First-principles data

GAM predicts that a Sc-on-Y substitution in LaSSeY (space group R3m) (substituted fraction x = 1/7) (remark: doubtful: it includes the strain energy of another functional's geometry) has a substitutional energy of 0.50 eV.
r2SCAN+rVV10 gives a Ge-on-W substitution in 2H-Se$_2$W (space group P6$_3$/mmc) (substituted fraction x = 1/18) (remark: doubtful: it includes the strain energy of another functional's geometry) a substitutional energy of 4.11 eV.
GGA-PBEsol predicts that Cu substituting for Pd in DyPdBi (space group F-43m) (1 in 8) (remark: doubtful: the cells may be in different spin or electronic states, so their differences needn't come from the stated change) has a substitutional energy of 0.43 eV.
SCAN+rVV10 gives a Nb-on-Ti substitution in Ir$_2$Sn$_3$Ti$_3$ (space group P$\bar{6}$2m) (substituted fraction x = 1/9) (remark: doubtful: it includes the strain energy of another functional's geometry) a substitutional energy of 0.82 eV.
MACE-MPA-0+D3(BJ) (machine-learned potential) predicts that a Sn-on-Al substitution in Al$_2$As$_4$Ba$_2$Ca (space group P$\bar{1}$) (substituted fraction x = 1/8) has a substitutional energy of 1.02 eV.
HSE gives W substituting for V (9-fold site) in MgV4O10 (space group Amm2) (1 in 12) a substitutional energy of 1.73 eV.
HSE gives an In-on-Pd substitution (site 2 of 4) in Al$_2$NbPd$_9$ (space group P4/mmm) (substituted fraction x = 1/36) (remark: doubtful: it includes the strain energy of another functional's geometry) a substitutional energy of -0.67 eV.
r²SCAN gives a Sn_Ru center in Ru2Cl5I (space group No. 38) (on 1 of 8 sublattice sites) (remark: doubtful: it includes the strain energy of another functional's geometry) a substitutional energy of -0.95 eV.
HSE predicts that a Zr-on-Ti substitution (3-fold site) in C$_5$Ti$_4$W$_4$ (space group R3m) (substituted fraction x = 1/8) has a substitutional energy of 0.41 eV.
PET-MAD-S 1.6+D3(BJ) (machine-learned potential) predicts that a Ge-on-Ga substitution (next to 1 Ga, 1 S and 2 Te) in a sheet of ordered GaTe$_{0.5}$S$_{0.5}$ (substituted fraction x = 1/16) has a substitutional energy of 1.33 eV.
r2SCAN+rVV10 gives Ag substituting for Al in delafossite CuAlO2 (space group R-3m) (1 in 16) a substitutional energy of 9.11 eV.
PET-MAD-S 1.6 (machine-learned potential) predicts that Sb substituting for Ge in Zr5TaGe4 (space group P4/m) (1 in 12) has a substitutional energy of 0.70 eV.
r²SCAN predicts that a Cu-on-Pt substitution in AsPt (space group P$\bar{3}$m1) (substituted fraction x = 1/18) has a substitutional energy of 1.21 eV.
GGA-PBEsol gives a Cd-on-Ga substitution in Ag$_3$Al$_4$GaLa$_2$ (space group P$\bar{4}$m2) (substituted fraction x = 1/4) a substitutional energy of 0.54 eV.
BLYP predicts that a W-on-vanadium substitution in C$_2$MoTa$_2$V (space group P3m1) (substituted fraction x = 1/4) (remark: doubtful: it includes the strain energy of another functional's geometry) has a substitutional energy of 0.49 eV.
BLYP predicts that a Fe-on-Ni substitution in Ni$_2$Si$_2$Zr (space group I4/mmm) (substituted fraction x = 1/10) (remark: doubtful: it includes the strain energy of another functional's geometry) has a substitutional energy of 0.47 eV.
MACE-MPA-0 (machine-learned potential) predicts that a Zr-on-Hf substitution in Hf$_3$N$_8$Sc$_4$Ta (space group R$\bar{3}$m) (substituted fraction x = 1/6) has a substitutional energy of 0.28 eV.
r²SCAN predicts that a Cd-on-Ge substitution (site 2 of 3) in Ge$_4$Ir (space group P3$_1$21) (substituted fraction x = 1/24) has a substitutional energy of 0.77 eV.
r2SCAN+SOC predicts that an Au-on-Ir substitution (next to 4 Ir, 6 Ta and 2 W) in Ir$_4$Ta$_3$W (space group Pmmm) (substituted fraction x = 1/16) (remark: doubtful: it includes the strain energy of another functional's geometry) has a substitutional energy of 1.12 eV.
SevenNet-0 (machine-learned potential) gives substitutional Sb in fcc Fe (space group Fm$\bar{3}$m) (substituted fraction x = 1/27) a substitutional energy of 1.08 eV.
GGA-PBEsol gives Na substituting for Ag (site 1 of 2) in Ag3BiSe4 (space group I-42m) (1 in 12) a substitutional energy of -1.26 eV.
GGA-PBEsol predicts that a Zr-on-Lu substitution in Ga$_{12}$Lu$_4$Ni (space group Im$\bar{3}$m) (substituted fraction x = 1/8) (remark: doubtful) has a substitutional energy of 0.37 eV.
MACE-MPA-0 (machine-learned potential) predicts that Te substituting for Se in Y2PdSe (space group R-3m) (1 in 7) has a substitutional energy of 0.89 eV.
SOGGA gives a Cu-on-Pd substitution (next to 8 Pd and 4 Te) in Au$_2$Pd$_5$Te (space group C2/m) (substituted fraction x = 1/20) a substitutional energy of -0.01 eV.
HSE predicts that a P-on-N substitution in NWZr (space group P4/nmm) (substituted fraction x = 1/8) has a substitutional energy of 1.65 eV.
r²SCAN predicts that Sr substituting for Ca in Ca2In8Sn (space group Cmmm) (1 in 6) has a substitutional energy of 0.11 eV.
HSE predicts that Ca substituting for Na (next to 4 F and 2 H) in Na4HF3 (space group Pm-3m) (1 in 16) (remark: doubtful: it includes the strain energy of another functional's geometry) has a substitutional energy of 1.68 eV.
HSE predicts that a Zr-on-Cd substitution in hexagonal CdS (substituted fraction x = 1/18) (remark: doubtful: it includes the strain energy of another functional's geometry) has a substitutional energy of 0.27 eV.
PET-OMat-S (machine-learned potential) predicts that a Ni-on-Au substitution in AuHf$_4$Pt$_3$ (space group Pm) (substituted fraction x = 1/4) has a substitutional energy of -0.06 eV.
r2SCAN+D3(BJ)-ATM gives a Sn-on-Ga substitution in Al$_5$GaSb$_6$ (space group R3) (substituted fraction x = 1/4) a substitutional energy of 1.22 eV.
SevenNet-l3i5 (machine-learned potential) gives an As-on-S substitution (site 1 of 4) in GaIn$_3$S$_2$Se$_2$ (space group Pm) (substituted fraction x = 1/8) (remark: doubtful: it includes the strain energy of another functional's geometry) a substitutional energy of 1.41 eV.
MACE-MPA-0 (machine-learned potential) gives an As-on-Sn substitution in Sb$_2$SnTe$_4$ (space group R$\bar{3}$m) (substituted fraction x = 1/4) (remark: doubtful: it includes the strain energy of another functional's geometry) a substitutional energy of 0.90 eV.